Simulation summary

Compound; Symmetry; System; Functional; Remark; Work function [eV]
monoclinic In2Nb5; No. 12; (1 0 0) surface plane, thickness t = 9.9 Å; r2SCAN+SOC; -; 3.70
orthorhombic Ga2Pd2Ba3; No. 71; (1 0 0) surface plane, thickness t = 8.7 Å; DFT (r2SCAN); -; 2.60
monoclinic SnTe5; No. 10; (1 0 0) surface plane, thickness t = 21.9 Å; DFT (r2SCAN); -; 5.30
tetragonal Co4HfAs2; No. 136; (1 0 0) surface plane, thickness t = 3.5 Å; DFT (PBEsol); -; 4.68
tetragonal TaHfC2; No. 129; (1 1 0) surface plane, thickness t = 4.5 Å; DFT (PBEsol); -; 3.22
orthorhombic ZrHf2CN2; No. 71; (0 1 0) surface plane, thickness t = 11.4 Å; hybrid DFT (HSE06); -; 2.31
orthorhombic Ir5Ru; No. 65; (1 0 0) surface plane, thickness t = 3.8 Å; r2SCAN+SOC; -; 5.54
BaSr2Pd2; Cmc21; (100) surface, 4.5 Å film; DFT (PBEsol); -; 2.14
rhombohedral Ni3Co3W2; No. 155; (10-10) surface plane, thickness t = 5.8 Å; r2SCAN+rVV10; -; 4.63
BaCu4P2; R-3m; (10-11) surface, 3.4 Å film; DFT (r2SCAN); -; 3.14
NbW4; C2/m; (110) surface, 8.5 Å film; hybrid DFT (HSE06); -; 4.47
tetragonal PtNb2; No. 140; (1 0 1) surface plane, thickness t = 6.0 Å; r2SCAN+D3(BJ)-ATM+SOC; -; 4.34
tetragonal Cu3Ag7; No. 99; (1 1 0) surface plane, thickness t = 4.0 Å; hybrid DFT (HSE06); -; 4.22
rhombohedral In2Au2Ni3; No. 166; (0001) surface plane, thickness t = 13.3 Å; rMS-RPBEl; -; 4.37
Co2Ag; P-3m1; (10-10) surface, 6.8 Å film; DFT (r2SCAN); -; 4.63
monoclinic ZnIrZr2; No. 11; (1 0 0) surface plane, thickness t = 10.1 Å; DFT (LDA); -; 3.88
CuPdHf; -; film with its surfaces parallel to the (110) planes, ca. 7 Å thick; hybrid DFT (HSE06); -; 4.24
tetragonal SnNiHf4; No. 124; (1 0 1) surface plane, thickness t = 6.3 Å; DFT (r2SCAN); -; 3.83
HfTa2NbC4; R3m; (11-20) surface, 7.9 Å film; DFT (LDA); -; 3.83
tetragonal CoRhSrSi2; No. 119; (1 0 0) surface plane, thickness t = 6.0 Å; BLYP; doubtful; 2.91
orthorhombic In4NiSr; No. 63; (1 1 0) surface plane, thickness t = 12.9 Å; DFT (PBEsol); -; 3.51
rhombohedral Pd3Pt2Y; No. 166; (0001) surface plane, thickness t = 21.1 Å; r2SCAN+SOC; -; 4.17
monoclinic MoSnSe4; No. 8; two-dimensional structure, 4L; mBEEF; -; 5.75
monoclinic Ag4La5; No. 12; (0 1 0) surface plane, thickness t = 8.0 Å; DFT (r2SCAN); -; 2.87